Task: estimate the PET-OMat-S (machine-learned potential) result for HfSi$_7$C$_8$ (P3m1) (remark: without LO-TO splitting).
Answer: maximum zone-center phonon frequency (no LO-TO splitting) 894 cm^-1

Task: estimate the SevenNet-l3i5 (machine-learned potential) result for Sn$_2$Fe$_6$Hf$_3$C (P-3m1) (remark: without LO-TO splitting).
Answer: maximum zone-center phonon frequency (no LO-TO splitting) 886 cm^-1

Task: estimate the SevenNet-l3i5 (machine-learned potential) result for SnTiBa$_2$O$_6$ (Fm-3m) (remark: without LO-TO splitting).
Answer: maximum zone-center phonon frequency (no LO-TO splitting) 727 cm^-1

Task: estimate the PET-OMAD-S (machine-learned potential) result for ordered In$_{0.5}$Ga$_{0.5}$S (I222) (remark: without LO-TO splitting).
Answer: maximum zone-center phonon frequency (no LO-TO splitting) 351 cm^-1

Task: estimate the PET-MAD-S 1.6 (machine-learned potential) result for AgCaAs (P-62m) (biaxially strained by +1.6% in the (0001) plane, cell otherwise fixed) (remark: without LO-TO splitting).
Answer: maximum zone-center phonon frequency (no LO-TO splitting) 228 cm^-1

Task: estimate the PET-OMat-S (machine-learned potential) result for Cu$_4$LaCe (F-43m) (remark: without LO-TO splitting).
Answer: maximum zone-center phonon frequency (no LO-TO splitting) 176 cm^-1

Q: What does PBE+D3(BJ) give for CuSnO$_2$ (P4mm) (remark: without LO-TO splitting)?
A: The maximum zone-center phonon frequency (no LO-TO splitting) is 530 cm^-1.

Q: What does MACE-MPA-0 (machine-learned potential) give for OsCa$_2$O$_4$ (Cmce) (remark: without LO-TO splitting)?
A: The maximum zone-center phonon frequency (no LO-TO splitting) is 711 cm^-1.